At the PBEsol level, Gd2AuSn4 in P-4m2, tetragonal shows a volume of 25.5 Å³ per atom.
According to LDA, Sc2Ge2Te5 in P-3m1, trigonal (+2.4% biaxial strain in the (0001) plane) has a volume of 28.0 Å³ per atom.
At the MACE-MPA-0 (machine-learned potential) level, SrHfCO in P3m1 shows a shear modulus (Hill average) of 22.54 GPa, a Young's modulus (Hill average) of 63.02 GPa, an elastic constant C11 of 143.7 GPa, an elastic constant C12 of 82.21 GPa, an elastic constant C13 of 76.79 GPa and an elastic constant C33 of 170.2 GPa.
At the MACE-MPA-0 (machine-learned potential) level, Mn4O5 in Cmcm, orthorhombic (remark: not the ground state) shows a lowest optical phonon at the zone centre (negative if imaginary) of -181.6 cm⁻¹.
At the vdW-DF level, a sheet of VS2 (remark: doubtful) shows a magnetic moment of 0.31 μB per atom.
At the PBEsol level, TlAlF4 in C2/c, monoclinic shows an energy relative to the I4/mcm structure of -2.83 meV/atom.
According to PBE, Sr2SbCl in P3m1, trigonal (remark: without LO-TO splitting) has a highest zone-center phonon of 166 cm⁻¹.
According to PBE+D3(BJ), K4AgAuBi2 in C2/m, monoclinic (+0.5% biaxial strain in the (100) plane) has an electron effective mass of 0.27 electron masses.
At the PBEsol level, KNbO3 in Amm2 (+2.25% shear strain between [100] and [010]) shows a shortest distance from K to its first shell of neighbours of 2.738 Å.
At the r2SCAN level, Hf5Nb2N7 in C2/m, monoclinic shows a volume of 11.4 Å³ per atom.
According to PBE, Ba2Mn2Sb3Bi in I4mm, tetragonal (-3% biaxial strain in the (001) plane) has a lattice constant a of 4.357 Å, a lattice constant c of 25.49 Å, a density of 6.582 g/cm³, a mean distance to the nearest neighbour of 3.031 Å, a shortest distance from Sb to its first shell of neighbours of 2.719 Å and a longest distance from Sb to its first shell of neighbours of 3.577 Å.
According to PBEsol, VTa3Si4 in Pmm2 (on the lattice of HfTa3Si4) has a density of states within about 0.2 eV of the Fermi level of 0.464 states/eV per atom.
According to PBE+D2, 1T-NbSe2 in P-3m1, trigonal has a density of states within about 0.2 eV of the Fermi level of 0.587 states/eV per atom and a mean Fermi velocity of 4.719 10⁵ m/s.
According to LDA, ScYN2 in P4/mmm, tetragonal has a bulk modulus of 198 GPa.
At the PBEsol level, Cs2Ge2Cl3Br3 in P-4m2, tetragonal shows a lattice constant a of 5.346 Å, a lattice constant c of 10.70 Å, a density of 4.112 g/cm³ and a mean distance to the nearest neighbour of 2.873 Å.
At the PET-MAD-S 1.6 (machine-learned potential) level, Ag2CuSn in Pmm2, orthorhombic (remark: without LO-TO splitting) shows a highest zone-center phonon of 174 cm⁻¹.
At the AM05 level, CaZnC2O6 in R-3 (remark: doubtful: it includes the strain energy of another functional's geometry) shows a formation energy of -1.84 eV per atom.
According to PBE+D3(BJ), WMoS3Se in Cm (-1.5% biaxial strain in the (100) plane) has a lattice constant a of 24.61 Å, a lattice constant b of 3.138 Å, a lattice constant c of 5.437 Å, a density of 7.214 g/cm³, a mean distance to the nearest neighbour of 2.414 Å and a shortest distance from W to its first shell of neighbours of 2.386 Å.
At the PBEsol level, CoMnP in P-62m, hexagonal (started as P-62m) shows a lattice constant a of 5.769 Å, a lattice constant c of 3.388 Å, a density of 7.389 g/cm³, a mean distance to the nearest neighbour of 2.245 Å and a shortest distance from Co to another atom of 2.183 Å.
According to PBE, a sheet of Sn2PtS4Se2 has an electron affinity of 4.81 eV.
At the MACE-MPA-0 (machine-learned potential) level, Sn2BiNbO6 in Pmm2, orthorhombic (remark: without LO-TO splitting) shows a highest zone-center phonon of 879 cm⁻¹.
According to PET-MAD-S 1.6+D3(BJ) (machine-learned potential), Si6GeC5 in P31m, trigonal (-3% uniaxial strain along [11-20]) has an energy relative to the unstrained cell of 12.47 meV/atom and a uniaxial stress, positive in tension of -11.56 GPa.
At the SevenNet-0 (machine-learned potential) level, ordered W0.4Mo0.6 in C2/m, monoclinic (-0.75% uniaxial strain along [100]) shows a volume of 16.1 Å³ per atom.
At the PET-OMat-S (machine-learned potential) level, a sheet of SrPbPBr (on the lattice of SrPbPI) (remark: without LO-TO splitting) shows a highest zone-center phonon of 256 cm⁻¹.
At the r2SCAN level, ordered Cs0.5Li1.5S in P-3m1, trigonal (-1% biaxial strain in the (0001) plane) shows a lattice constant a of 5.880 Å, a density of 1.883 g/cm³, a mean distance to the nearest neighbour of 2.490 Å, a shortest distance from S to its first shell of neighbours of 2.222 Å and a longest distance from S to its first shell of neighbours of 2.222 Å.
According to PBEsol, ordered Hf0.5Ti0.5O2 in I-4m2, tetragonal (-1.2% biaxial strain in the (001) plane) has a strain normal to the (001) plane of 1.703 %.
According to GFN1-xTB (tight binding), InAl3PAs3 in Pm (-2.4% uniaxial strain along [001]) has an energy relative to the unstrained cell of 1.900 meV/atom and a uniaxial stress, positive in tension of -1.053 GPa.
At the LDA+U level, ZnTiO3 in Pna21 (+3% biaxial strain in the (001) plane, other dimensions held) shows a calculated band gap of 3.20 eV. Experiment gives unstrained ZnTiO3 (R-3) a band gap of 3.06 eV.
According to PBE+D3(BJ), Hf2ZrVSe8 in P-3m1, trigonal (on the lattice of Hf2ZrVS8) has a calculated band gap of 0.00 eV.
According to PBEsol, ordered Ge0.5Si0.5O2 in P321, trigonal (+1% uniaxial strain along [0001]) has a mean transverse strain of -0.404 %.
At the r2SCAN level, TiW in Cmmm, orthorhombic (+2% biaxial strain in the (001) plane) shows a lowest optical phonon at the zone centre (negative if imaginary) of 147.0 cm⁻¹.
At the PBEsol level, CePtBi in F-43m, cubic shows a magnetic moment of 0.32 μB per atom.